We ran MACE-MPA-0 (machine-learned potential) on YPd6Si (P4/mmm) and found that its bulk modulus is 159 GPa.

We ran rev-vdW-DF2 on Pt3S2Se4 (P-3m1) and found that its bulk modulus is 52 GPa.

We ran SevenNet-0 (machine-learned potential) on LiCuGa2SeS3 (P1) and found that its bulk modulus is 51 GPa.

We ran PBEsol on BeCd2S2Se (Imm2) and found that its bulk modulus is 66 GPa.

We ran PBEsol on HgBe4Se4Te (Imm2) and found that its bulk modulus is 69 GPa.

When VTi3C4 (Cmmm) is calculated with PBEsol, the bulk modulus is 283 GPa.

When V3Se2 (I4/mmm) is calculated with HSE06+D3(BJ), the bulk modulus is 107 GPa.

When Sr4AuGa (P4/mmm) is calculated with PBEsol, the bulk modulus is 22 GPa.